Calculated properties

Calculations on diffusion of copper in bulk ruthenium with RPBE (remark: the same calculation in r2SCAN missed its lab check) yield an energy of the substitutional Cu above the most stable state of Cu there of 0.00 eV and an energy of the pair of substitutional Cu and a vacancy on Ru sites above the most stable state of Cu there of 2.45 eV.